Compound; Symmetry; Case; Method; Remark; Surface energy [J/m²]
BaAgBiS3; P21/m; (100) surface, 8.2 Å film; PBEsol; -; 0.53
Rb2Au2SeTe; Amm2; (010) surface, 7.0 Å film; r2SCAN; doubtful: the cells may differ in a second way, such as a distortion that only some of them made, so their differences needn't come from the stated change; 0.16
GaAlAsSb; Pmc21; (110) surface, 14.4 Å film; PBEsol; -; 0.53
NaLiZnTe2; P3m1; (11-20) surface, 11.0 Å film; PET-MAD-S 1.6 (machine-learned potential); -; 0.32
YScPd2Ga2; P-3m1; (10-10) surface, 11.4 Å film; PET-OMat-S (machine-learned potential); -; 1.47
AlBN2; P-4m2; (100) surface, 12.6 Å film; r2SCAN; -; 1.97
CoAuIn3; P3m1; (11-20) surface, 6.7 Å film; PET-OMat-S (machine-learned potential); -; 0.65
VMo2; Cmcm; (010) surface, 13.0 Å film; r2SCAN; -; 3.09
ScGe3; Cmcm; (001) surface, 9.5 Å film; r2SCAN+SOC; doubtful: it includes the strain energy of another functional's geometry; 1.09
Nb2CuCS2; P3m1; (11-20) surface, 6.6 Å film; LDA; doubtful: it includes the strain energy of another functional's geometry; 1.78
Co2Pt3; I4/mmm; (110) surface, 3.8 Å film; PBEsol; -; 2.51
IrPt2Sn4; R-3m; (11-20) surface, 10.6 Å film; HSEsol; doubtful: it includes the strain energy of another functional's geometry; 1.27
IrPTe; Pbca; (001) surface, 6.1 Å film; r2SCAN; -; 0.69
BaCrO4 (barium chromate(VI)); Cmcm; (100) surface, 7.7 Å film; PBEsol; -; 0.21
Cu7Al3; C2/m; (110) surface, 14.3 Å film; PET-OMat-S (machine-learned potential); doubtful: the cells may differ in a second way, such as a distortion that only some of them made, so their differences needn't come from the stated change; 1.59
Ni5Al; P-62m; (10-10) surface, 14.9 Å film; r2SCAN+rVV10; doubtful: it includes the strain energy of another functional's geometry; 2.87